Calculated properties

According to r2SCAN+D3(BJ)-ATM+SOC, CsIBr (space group Cm) has a mixing energy relative to CsBr2 and CsI2 in the C2/m structure of -4.273 meV per atom.